{"compound": "HfYB4", "space_group": "Pmmm", "method": "r2SCAN", "volume per atom [Å³ per atom]": 11}